Computed values

When trigonal Mo<sub>2</sub>SSe<sub>2</sub>Te in P3m1, #156 (ordered P3m1 structure with 4% unlike-atom pairs) is calculated with DFT-LDA (remark: doubtful: it includes the strain energy of another functional's geometry), the total energy with respect to the P3m1 configuration with 31% unlike-atom pairs is -2.493 meV atom⁻¹.